Simulation summary

## In3AlN4 (Pm)
PBEsol results
computed band gap: 0.36 eV

## tetragonal PbTiO3
r2SCAN results
highest zone-centre vibration of the computed cell: 828.3 cm⁻¹

## hexagonal MnCo intermetallic (P-6m2)
PBE results
density of states within about 0.2 eV of the Fermi level: 1.311 states/eV per atom
mean Fermi velocity: 3.164 10⁵ m/s

## AuCuSn2 intermetallic, film, in (10-10) orientation,, thickness of about 8 Å, with substitution of the outermost Sn by Ag
PW91 results
density of states within about 0.2 eV of the Fermi level: 0.344 states/eV per atom

## Mg4ZnO5 (Immm), (001) surface, 14.8 Å film
LDA results
surface energy: 2.54 J/m2

## orthorhombic tin germanide SnGe2 (Imm2), (010) surface, H-passivated thin film, t = 12.8 Å
PET-OMat-S (machine-learned potential) results
surface energy relative to the bulk and H2 molecules: 0.356 J/m²

## orthorhombic calcium iodide CaI2 (Pnnm)
r2SCAN results
computed band gap: 3.98 eV
lab value: CaI2 (P-3m1): band gap 6.0 eV

## monoclinic cobalt nickel tin sulfide Co3Ni3Sn4S4 (Cm)
LDA results
density of states within about 0.4 eV of the Fermi level: 0.638 states/eV per atom